r²SCAN predicts that half-Heusler LiZnAs [F-43m] has a volume of 17 Å^3/atom.
PBEsol gives AgY2Sc [P4/mmm] a volume of 25 Å^3/atom.